First-principles data

crystal	space group	system	theory	ΔE_H* (r2SCAN) [eV]	ΔE_OH* (r2SCAN) [eV]	r2SCAN adsorption energy of H relative to that of OH [eV]
TiVCu2(001)	P4/nmm	slab: large	r²SCAN	-0.18	-0.508	0.33